Computed values

Q: What does DD-PBE0 on HSE06 geometries give for the molybdenum interstitial in α-GaN (charge +2, spin 1, about Cs symmetry, nucleus: Ga with 4 N at 1.94 to 1.96 Å, 3.68 Å from the atom with the most spin, mean of 2 alike) (remark: the isotropic part lacks core polarization)?
A: The isotropic ⁶⁹Ga hyperfine coupling a is 30.4 MHz and the axial ⁶⁹Ga hyperfine coupling b (A∥ = a + 2b) is 1.78 MHz.